Computed values

1. erniggliite (Tl$_{2}$As$_{2}$SnS$_{6}$), +1% uniaxial strain along [0001]: PBE hole conductivity effective mass (directional harmonic mean) 1.276 m_0, strain-induced change in total energy 0.103 meV per atom, uniaxial normal stress (compression negative) 0.180 GPa
2. MgZnPI in P3m1: PBE+D3 hole conductivity effective mass (directional harmonic mean) 0.523 m_0